H-covered Si(100)-p(2×1) with all dimers doubly occupied (one H per dimer Si), Sb atom (in C4H12N2Sb; bonded to 2 N, and to Si of the surface) of the adsorbed product of the step Si-H* + Sb(NMe2)3 → Si-Sb(NMe2)2* + HNMe2, coverage 0.85 per nm² | r2SCAN ΔSCF on r2SCAN+rVV10 geometries (remark: not checked against measurements; the product may have lower forms; less sure, as electrons probably drifted into a level that the hole pulls down) | core-level Sb 3d5/2 binding-energy shift (relative to Sb bonded to 3 N in gaseous Sb(NMe2)3): -1.39 eV | final-state (screening) part of the Sb 3d5/2 shift (relative to Sb bonded to 3 N in gaseous Sb(NMe2)3): -1.77 eV
α-cristobalite SiO2(101) with 4.9 single silanols per nm², Sb atom (in C8H24GeO2SbSi2; bonded to Ge and 2 Si) of the adsorbed product of the step O-Ge(OMe)3* + Sb(SiMe3)3 → O-Ge(OMe)2(Sb(SiMe3)2)* + SiMe3(OMe) (earlier: Ge(OMe)4 binds at O-H and loses OMe as MeOH), coverage 0.61 per nm² | r2SCAN ΔSCF on r2SCAN+rVV10 geometries (remark: not checked against measurements; the product may have lower forms; less sure, as electrons probably drifted into a level that the hole pulls down) | core-level Sb 3d5/2 binding-energy shift (relative to Sb bonded to 3 Si in gaseous Sb(SiMe3)3): 1.06 eV | final-state (screening) part of the Sb 3d5/2 shift (relative to Sb bonded to 3 Si in gaseous Sb(SiMe3)3): -0.55 eV